Calculated properties

## Si(110) slab with every first-layer Si singly terminated by H, surface Si atom (bonded to 3 Si, and to F of the adsorbate; level with the adsorbate-free surface's top heavy atom; one of 2 alike) beside reacted XeF2 (split into Xe (with no bond to the surface) and 2 × F (on Si)), surface concentration Γ = 0.80 nm⁻²
HSE06 ΔSCF on r2SCAN+rVV10 geometries results
remark: its lab check passed, but had no case like this; other products may be lower
Si 2p3/2 core-electron binding energy (CEBE) from the adsorbate-free substrate's vacuum level on a scale anchored to one measured line: 105.09 eV
Si 2p3/2 binding energy shift relative to the substrate peak: 1.13 eV